Simulation summary

HSE06 gives chlorine substituting for oxygen in amorphous indium zinc oxide with In:Zn = 2:1 (in place of an O atom that was bonded to two Zn (1.96, 2.04 Å) and two In (2.13, 2.20 Å)) (remark: a learned potential made the glass; not checked against measurements; one site in one model) a Fermi level, counted upwards from the conduction band minimum, at which the ion takes two electrons and parts into a neutral O vacancy and a distant ion (charge +1) of 0.87 eV.
HSE06 (relaxed in HSE06) gives fluorine substituting for oxygen in amorphous indium gallium zinc oxide (In:Ga:Zn = 3:1:2) (O site, defect-free cell: d(O–Ga) = 1.85 Å, d(O–Zn) = 2.02, 2.05 Å, d(O–In) = 2.11 Å) (remark: a learned potential made the glass; not checked against measurements; one site in one model) a Fermi level, counted upwards from the conduction band minimum, at which the ion takes two electrons and parts into a neutral O vacancy and a distant ion (charge +1) of 0.52 eV.
DD-PBE0 predicts that fluorine substituting for oxygen in amorphous indium zinc oxide with In:Zn = 1:2 (in place of an O atom that was bonded to two Zn (2.02, 2.04 Å) and two In (2.09, 2.16 Å)) (remark: a learned potential made the glass; not checked against measurements; one site in one model) has a Fermi level, counted upwards from the conduction band minimum, at which the ion takes two electrons and parts into a neutral O vacancy and a distant ion (charge +1) of 0.42 eV.
HSE06 gives Cl on O's site in amorphous Ga-Zn oxide (Ga:Zn = 1:1) (at an O site originally bonded to Ga at 1.84 Å, Ga at 1.86 Å, Zn at 1.94 Å) (remark: a learned potential made the glass; not checked against measurements; one site in one model; includes a lasting rearrangement of the glass) a Fermi level, counted upwards from the conduction band minimum, at which the ion takes two electrons and parts into a neutral O vacancy and a distant ion (charge +1) of 0.09 eV.
HSE06 (relaxed in HSE06) gives fluorine substituting for oxygen in amorphous InGaZnO4 generated with a cooling rate of 3 K/ps (oxygen position formerly bound to gallium (1.87 Å), zinc (2.06 Å) and indium (2.12 Å)) (remark: a learned potential made the glass; not checked against measurements; one site in one model; includes a lasting rearrangement of the glass) a Fermi level, counted upwards from the conduction band minimum, at which the ion takes two electrons and parts into a neutral O vacancy and a distant ion (charge +1) of 0.47 eV.
DD-PBE0 gives fluorine substituting for oxygen in amorphous indium gallium oxide with In:Ga = 2:1 (in place of an O atom that was bonded to two Ga (1.92, 1.93 Å) and two In (2.12, 2.17 Å)) (remark: a learned potential made the glass; not checked against measurements; one site in one model) a Fermi level, counted upwards from the conduction band minimum, at which the ion takes two electrons and parts into a neutral O vacancy and a distant ion (charge +1) of 0.43 eV.
DD-PBE0 gives fluorine substituting for oxygen in amorphous indium gallium zinc oxide (In:Ga:Zn = 2:1:1) (averaged over sites) (remark: a learned potential made the glass; not checked against measurements) a Fermi level, counted upwards from the conduction band minimum, at which the ion takes two electrons and parts into a neutral O vacancy and a distant ion (charge +1) of 0.32 eV.
HISS predicts that chlorine substituting for oxygen in amorphous indium gallium zinc oxide (In:Ga:Zn = 5:1:6) (oxygen site, original nearest neighbors: Ga 1.82 Å, In 2.13 Å, In 2.19 Å) (remark: a learned potential made the glass; not checked against measurements; one site in one model) has a Fermi level, counted upwards from the conduction band minimum, at which the ion takes two electrons and parts into a neutral O vacancy and a distant ion (charge +1) of 0.54 eV.
r²SCAN predicts that F on O's site in amorphous In-Zn oxide (In:Zn = 1:1) (at an O site originally bonded to Zn at 1.95 Å, In at 2.07 Å, Zn at 2.08 Å, In at 2.14 Å) (remark: a learned potential made the glass; not checked against measurements; one site in one model) has a Fermi level, counted upwards from the conduction band minimum, at which the ion takes two electrons and parts into a neutral O vacancy and a distant ion (charge +1) of 0.80 eV.
HSE06 (relaxed in HSE06) predicts that F on O's site in amorphous In-Ga-Zn oxide (In:Ga:Zn = 1:2:1) (at an O site originally bonded to Ga at 1.88 Å, Ga at 1.93 Å, Ga at 1.98 Å) (remark: a learned potential made the glass; not checked against measurements; one site in one model) has a Fermi level, counted upwards from the conduction band minimum, at which the ion takes two electrons and parts into a neutral O vacancy and a distant ion (charge +1) of 0.82 eV.
HSE06 (relaxed in HSE06) gives chlorine substituting for oxygen in amorphous Ga2O3 (at an O site with original Ga–O bond lengths of 1.90, 1.90 and 1.98 Å) (remark: a learned potential made the glass; not checked against measurements; one site in one model) a Fermi level, counted upwards from the conduction band minimum, at which the ion takes two electrons and parts into a neutral O vacancy and a distant ion (charge +1) of -0.23 eV.
HSE06 (relaxed in HSE06) gives F on O's site in amorphous In-Ga oxide (In:Ga = 1:2) (at an O site originally bonded to Ga at 1.85 Å, In at 2.12 Å, In at 2.19 Å, Ga at 2.21 Å) (remark: a learned potential made the glass; not checked against measurements; one site in one model) a Fermi level, counted upwards from the conduction band minimum, at which the ion takes two electrons and parts into a neutral O vacancy and a distant ion (charge +1) of 0.27 eV.
DD-PBE0 gives chlorine substituting for oxygen in amorphous indium gallium zinc oxide (In:Ga:Zn = 3:2:1) (O position, pre-defect bond distances (Å): 1.89 (Ga), 1.94 (Zn), 2.18 (In), 2.49 (In)) (remark: a learned potential made the glass; not checked against measurements; one site in one model; includes a lasting rearrangement of the glass) a Fermi level, counted upwards from the conduction band minimum, at which the ion takes two electrons and parts into a neutral O vacancy and a distant ion (charge +1) of 0.38 eV.
DD-PBE0 gives chlorine substituting for oxygen in amorphous indium zinc oxide with In:Zn = 1:5 (on a fourfold-coordinated O site with Zn neighbors at 1.96, 1.99, 2.01 and 2.09 Å in the defect-free host) (remark: a learned potential made the glass; not checked against measurements; one site in one model) a Fermi level, counted upwards from the conduction band minimum, at which the ion takes two electrons and parts into a neutral O vacancy and a distant ion (charge +1) of 0.58 eV.
DD-PBE0 predicts that fluorine substituting for oxygen in amorphous indium gallium oxide with In:Ga = 1:1 (oxygen site, original nearest neighbors: Ga 1.83 Å, In 2.11 Å, In 2.16 Å) (remark: a learned potential made the glass; not checked against measurements; one site in one model) has a Fermi level, counted upwards from the conduction band minimum, at which the ion takes two electrons and parts into a neutral O vacancy and a distant ion (charge +1) of 0.26 eV.
HSE06 predicts that F on O's site in amorphous In-Ga oxide (In:Ga = 1:5) (at an O site originally bonded to Ga at 1.87 Å, Ga at 1.94 Å, In at 2.16 Å) (remark: a learned potential made the glass; not checked against measurements; one site in one model) has a Fermi level, counted upwards from the conduction band minimum, at which the ion takes two electrons and parts into a neutral O vacancy and a distant ion (charge +1) of 0.36 eV.